According to PW91, a thin film exposing the (001) face of ScLuO3 (~12 Å thick, indexed on the ordered crystal's axes, outermost O replaced by S) has an EA of 4.05 eV.
According to PBE, monoclinic Na2LiCo3O6 (1 0 0) [C2/m] (12.6 Å slab) has a valence band maximum below the vacuum level of 3.11 eV.
At the r2SCAN+rVV10 level, rhombohedral ScBi2FeO6 [R3] (remark: not the ground state) shows a maximum spin magnetic moment on a single atom of 3.868 μB.
According to PBEsol, Co on the Mn site (Co(Mn)) in L12 MnNi3 [Pm-3m] (substituted fraction x = 1/8) (remark: doubtful: the average over energy may be far from the value at the Fermi level itself, and can even change the other way) has a DOS within ~0.4 eV of E_F of 1.098 states/eV per atom and a near-E_F spin polarization of -14.83 %.
Measurements on HfO2 (phase not stated) find an electron affinity of 2.7 eV. At the PBE level, the (010) surface of monoclinic HfO2 [P21/c] (7.8 Å film) shows an EA of 1.92 eV.
At the HSE06 level, As on the Se site (As(Se)) in a sheet of tungsten sulfoselenide (x_As = 14.3%) (remark: doubtful: the k-mesh, or the interpolation on it, may be too coarse) shows an electron work function of 5.60 eV.
According to PET-MAD-S 1.6 (machine-learned potential), tetragonal PtCuAl4 [I422] has an enthalpy of formation of -0.47 eV/atom.
At the LDA level, L12 Zr3Al (1 1 1) (5.0 Å slab) shows an electron work function of 4.18 eV.